First-principles data

CdAu (P63/mmc) by PBE+D3(BJ) → density of states within about 0.2 eV of the Fermi level 0.265 states/eV per atom, mean Fermi velocity 11.23 10⁵ m/s
Na2H4NiSe2O10 (P-1), -1% biaxial strain in the (100) plane by PBE → largest spin moment on one atom 1.604 μB, energy relative to the unstrained cell 0.746 meV/atom, mean in-plane stress, positive in tension -0.815 GPa
BaCaNb2O6 (P4/mmm), -1.5% biaxial strain in the (110) plane by PET-OMat-S (machine-learned potential) → volume 14 Å³/atom
ZrSi2N4 (R3m), +1.2% (0001) biaxial strain by PBEsol (remark: without LO-TO splitting) → highest zone-center phonon 907 cm-1
LiLaSnP2 (Pmmm) by SevenNet-0 (machine-learned potential) → volume 22 Å³/atom
GeSi5N8 (Pm), +2% uniaxial strain parallel to [010] by PET-OMat-S (machine-learned potential) → energy relative to the unstrained cell 5.854 meV/atom, uniaxial stress, positive in tension 8.493 GPa
SnTiBa2O6 (Fm-3m) by WC → calculated band gap 2.7 eV
Mg2GeO4 (P-3m1) by LDA → calculated smallest direct gap 3.205 eV [measured: Mg2GeO4 (spinel, Fd-3m): optical gap 5.1 eV (film, spectroscopic ellipsometry)]
TaTiC2 (P4/mmm) by PBEsol → elastic Debye temperature 720.0 K
LiCs2AsI6 (P4/mmm), +3% (001) biaxial strain by PBE → density of states within about 0.2 eV of the Fermi level 0.403 states/eV per atom, energy relative to the unstrained cell 7.511 meV/atom, mean in-plane stress, positive in tension 0.822 GPa
Ti2CaBaO6 (P4/mmm), +1.5% biaxial strain in (001), no Poisson relaxation by PBEsol → lowest optical phonon at the zone centre (negative if imaginary) -200.2 cm⁻¹
ZnMgSi2O6 (C2/c) by PBEsol → electron effective mass 0.48 m_e
Ge9Si (R3m), -1.5% biaxial strain in the (0001) plane, other dimensions held by r2SCAN → calculated smallest direct gap 0.747 eV
BiAgLi2 (F-43m), +1.5% uniaxial strain parallel to [001] by r2SCAN → density 7.038 g/cm³, mean distance to the nearest neighbour 2.938 Å, shortest distance from Ag to its first shell of neighbours 2.938 Å, longest distance from Ag to its first shell of neighbours 2.938 Å, mean transverse strain -0.686 %
Hf3GeO8 (C2/m) by PBE+rVV10L → electron effective mass 0.52 m_e
CdGeNSb (P3m1), same cell size and shape as CdTiNSb by PET-OMat-S (machine-learned potential) (remark: without LO-TO splitting) → highest zone-center phonon 626 cm-1